Calculated properties

Compound & Space group & Theory & Result \\
\hline
ZnIrTa & No. 63 & r²SCAN & worst-axis ρ$_{0λ}$ 17.4 ×10⁻¹⁶ Ω m² \\
Ni$_{2}$Y$_{3}$Si$_{4}$ & No. 12 & r²SCAN & worst-axis ρ$_{0λ}$ 30.5 ×10⁻¹⁶ Ω m² \\
ZrMg$_{14}$Y & No. 187 & r²SCAN & worst-axis ρ$_{0λ}$ 22.9 ×10⁻¹⁶ Ω m²; current spin polarisation P -9 % \\
GaLa$_{3}$Ge & No. 59 & r²SCAN & worst-axis ρ$_{0λ}$ 75.1 ×10⁻¹⁶ Ω m² \\
AuSc & No. 62 & r²SCAN & worst-axis ρ$_{0λ}$ 24.7 ×10⁻¹⁶ Ω m² \\
Mg3In & P63/mmc & r²SCAN & worst-axis ρ$_{0λ}$ 10.9 ×10⁻¹⁶ Ω m² \\
SrAgZn & P-6m2 & r²SCAN & worst-axis ρ$_{0λ}$ 17.3 ×10⁻¹⁶ Ω m² \\
Sn$_{2}$Ni$_{4}$Y$_{3}$ & No. 12 & r²SCAN & worst-axis ρ$_{0λ}$ 29.5 ×10⁻¹⁶ Ω m² \\